Calculated properties

Formula; Symmetry; Theory; Magnetic moment [μB/atom]
rhombohedral potassium sodium aluminum hydride (KNa2AlH6); R3, No. 146; r2SCAN; 0.00
trigonal Ru2Pd2Pt intermetallic; P-3m1, No. 164; r2SCAN; 0.00
rhombohedral barium calcium bismuth oxide (Ba2CaBiO6); R-3, No. 148; r2SCAN; 0.10
orthorhombic zirconium nickel phosphide (ZrNiP); Pnma, No. 62; r2SCAN; 0.00
KAuS; Cmcm; r²SCAN+rVV10; 0.00
orthorhombic BeCsBN2; Pmc21, No. 26; r²SCAN+rVV10; 0.00
trigonal BiIO6; P312, No. 149; r²SCAN+rVV10; 0.00
monoclinic potassium yttrium copper sulfide (K4Y3Cu3S8); C2/m, No. 12; r2SCAN; 0.00